Computed values

According to r²SCAN+rVV10, a surface Mo atom (bonded to O and 10 Mo, and to O of the adsorbate; 1.1 Å below the adsorbate-free surface's top heavy atom) beside intact adsorbed acetylacetone (enol) on Mo(110)-(2×1) with 0.5 ML of O in threefold hollow sites (coverage = 0.89/nm2) (remark: at best metastable, as a reacted form is lower) has a bond distance R(Mo–O) of 2.05 Å, a shortest Mo–Mo bond of 2.59 Å, a longest Mo–Mo bond length of 3.21 Å and a length of the Mo-O bond to the adsorbed species of 2.24 Å. According to HSE06, a vacancy of Y in cubic Y2O3 (Ia-3) (charge +1, spin 1, on the Y site with 6 O at a mean 2.28 Å, about C1 symmetry, nucleus: Y with 6 O at 2.21 to 2.33 Å, 2.28 Å from the atom with the most spin) (remark: the state is in doubt; the isotropic part lacks core polarization) has a smallest-magnitude principal value of the ⁸⁹Y hyperfine tensor of 3.13 MHz, an intermediate-magnitude principal component of A(⁸⁹Y) of 3.21 MHz and a largest-magnitude principal component of A(⁸⁹Y) of 3.56 MHz. According to PBEsol, Hf0.5Zr0.5O2 + 9.38 at.% Be (cation basis), orthorhombic Pbca, antipolar, with 4.69% of O sites empty to balance the dopant charge (stress-free, Zr15Hf14Be3O61 SQS supercell, one configuration) (remark: not checked against measurements) has a theoretical bandgap energy (counting any defect levels) of 3.75 eV. At the PBE0-D3(BJ)//ωB97X-D3(BJ) level, the gas-phase ion-pair formation e⁻ + HOCH2CH2OH → HOCHCH2OH⁺ + H⁻ + e⁻ (parent molecule: ethylene glycol) (remark: not checked against measurements) shows a thermodynamic energy threshold E_thr at 0 K of 9.90 eV. According to RPA@PBEsol//r²SCAN+rVV10, TiCl4(ads) on bare α-phase Al2O3(0001) (molecular adsorption, coverage 0.73 nm⁻²) (remark: not checked against measurements; partly dissociated, with a bond stretched by over 18%) has an adsorption energy, defined as E(adsorbate/surface) − E(surface) − E(free adsorbate) of -3.08 eV. According to r2SCAN, the Mn(Ti) defect in cubic TiC (Fm-3m) (remark: not checked against measurements) has a dissolution energy of Mn with elemental bulk Mn and Ti as reference states of 2.57 eV. At the HSE06 + Boltzmann transport with a constant relaxation time level, rhombohedral Ca3Pd2 (R-3) (r2SCAN lattice parameters and atomic positions) (remark: the same calculation in r2SCAN missed its lab check on Hall coefficients for a constant mean free path; a component's sign depends on the scattering that is assumed) shows an ordinary RH (B ∥ a, B → 0, 295 K) of -5.29 ×10⁻¹⁰ m³/C, a low-field ordinary RH (295 K, H ∥ c) of -13.2 ×10⁻¹⁰ m³/C and an ordinary RH at 295 K (low-field limit, directional average, negative if electron-like) of -7.92 ×10⁻¹⁰ m³/C. At the ωB97M-V//ωB97X-D3(BJ) level, the gas-phase dissociative ionization e⁻ + NbF4Cl → NbF4⁺ + Cl + 2 e⁻ (remark: not checked against measurements) shows a thermodynamic energy threshold E_thr at 0 K of 11.78 eV. At the r2SCAN level, tetragonal (P42/nmc) Hf0.5Zr0.5O2 with Gd on 6.25% of the cation sites and compensating vacancies on 1.56% of the O sites (clamped to the polar phase's (001) plane at -2% biaxial strain, in its own lowest orientation, one quasi-random Hf15Zr15Gd2O63 cell) (remark: the same calculation in r2SCAN+rVV10 missed its lab check; the tetragonal cell is distorted, and is tetragonal only on average) shows an εr^S (static, mean) of 34.8, a static εr normal to the film (constant strain, C4 axis along the film normal) of 21.0, an ε_min^S (static, smallest principal value) of 21.0, a median principal value of the static relative permittivity tensor, constant strain of 39.7 and a largest principal static dielectric constant at fixed strain of 43.6. According to r²SCAN+rVV10, perovskite-phase SrTiO3 with 2 niobium substituted for titanium and 1 strontium vacancy for every 4 formula units (zero-stress geometry in C2, lowest-energy atomic arrangement found, axes chosen so that apc ≤ bpc ≤ cpc) (remark: not checked against measurements) has a cell parameter a of 3.902 Å, a cell length b of 3.934 Å, a cell length c of 3.946 Å, a volume per formula unit of 60.58 Å³ and a ⟨B–X–B⟩ angle (B = octahedral cation, X = bridging anion) of 170.3 °. At the B2GP-PLYP-D3(BJ)//ωB97X-D3(BJ) level, gas-phase ion-pair production with cation rearrangement (e⁻ + GeCl3(NC4H8) → GeCl3⁻ + NC4H8⁺ + e⁻) (ligand: pyrrolidino) (remark: not checked against measurements) shows a thermodynamic energy threshold E_thr at 0 K of 4.53 eV. According to r2SCAN, Sc-doped monoclinic ZrO2 (P21/c) with Sc on 6.25% of cation sites and charge-compensating vacancies on 1.56% of O sites (lattice-matched to the polar phase's (111) plane under +1% biaxial strain, own minimum-energy orientation, cation disorder from a single Zr30Sc2O63 SQS) (remark: not checked against measurements) has an εr^S (static, mean) of 21.3, a clamped out-of-plane static dielectric constant, long axis tilted ~55° and 2-fold axis ~55° from the film normal, the normal lying within the obtuse angle of 22.6, a one third of the trace of the optical dielectric tensor of 4.97, an ε_min^S (static, smallest principal value) of 18.9, a median principal value of the static relative permittivity tensor, constant strain of 22.1 and a largest principal static dielectric constant at fixed strain of 22.9.